DFT results

Within CHGNet 0.3.0 (machine-learned potential), 4H-SiC in P63mc (+2.4% uniaxial strain along [1-100]) is found to have an E_strained − E_unstrained of 3.056 meV atom⁻¹ and a uniaxial stress (+ tensile, − compressive) of 4.307 GPa.
Within PBE+D3(BJ), trigonal Mo3ReS4Se4 in P3m1 ((0001) biaxial strain, ε = +1%) is found to have an E_strained − E_unstrained of 2.000 meV atom⁻¹ and an average in-plane stress (σxx + σyy)/2 (tensile > 0) of 1.906 GPa.
orthorhombic PbF2 (lead fluoride) in P2_12_12_1 (under +6.75% shear between [100] and [010]) was studied in PBEsol, where its E_strained − E_unstrained equals 10.10 meV atom⁻¹ and its tangential stress equals 2.708 GPa.
wurtzite zinc telluride (biaxially strained by +3% in the (0001) plane, cell otherwise fixed) was studied in PBEsol, where its E_strained − E_unstrained equals 17.05 meV atom⁻¹ and its average in-plane stress (σxx + σyy)/2 (tensile > 0) equals 3.162 GPa.
monoclinic Pb6SSe3Te2 in Pm (+3% strain along [001], no Poisson relaxation) was studied in PET-OMat-S (machine-learned potential), where its E_strained − E_unstrained equals 3.073 meV atom⁻¹ and its uniaxial stress (+ tensile, − compressive) equals 0.979 GPa.
Within PET-MAD-S 1.6 (machine-learned potential), hexagonal Sr2Y2CP2 in P-6m2 (+3% strain along [1-100], no Poisson relaxation) is found to have an E_strained − E_unstrained of 7.424 meV atom⁻¹ and a uniaxial stress (+ tensile, − compressive) of 2.875 GPa.
A sheet of MoS2 (molybdenum disulfide) (ε = +1% along the shortest lattice translation, zero transverse strain) was studied in PBE, where its E_strained − E_unstrained equals 1.038 meV atom⁻¹ and its uniaxial stress (tension positive) equals 1.272 N/m.
Within PET-MAD-S 1.6 (machine-learned potential), rhombohedral ordered Mg0.2Zn0.8S0.6Se0.4 in R3m (uniaxial strain ∥ [1-100]: -1.2%) is found to have an E_strained − E_unstrained of 0.797 meV atom⁻¹ and a uniaxial stress (+ tensile, − compressive) of -0.975 GPa.
orthorhombic IrPtSi2 in Pmn2_1 (uniaxial strain ∥ [010]: -0.75%) was studied in PET-OMat-S (machine-learned potential), where its E_strained − E_unstrained equals 1.097 meV atom⁻¹ and its uniaxial stress (+ tensile, − compressive) equals -3.068 GPa.
Within LDA, hexagonal boron nitride (uniaxial strain ∥ [1-100]: -2%) is found to have an E_strained − E_unstrained of 9.949 meV atom⁻¹ and a uniaxial stress (+ tensile, − compressive) of -17.94 GPa.
A sheet of GaSbSe3 (+2% in-plane biaxial strain) was studied in PBE, where its E_strained − E_unstrained equals 7.241 meV atom⁻¹ and its avg. in-plane σ2D (tension > 0) equals 2.581 N/m.
hexagonal WS2 (tungsten disulfide) in P6_3/mmc (biaxially strained by +2% in the (0001) plane, cell otherwise fixed) was studied in vdW-DF-cx, where its E_strained − E_unstrained equals 12.79 meV atom⁻¹ and its average in-plane stress (σxx + σyy)/2 (tensile > 0) equals 5.579 GPa.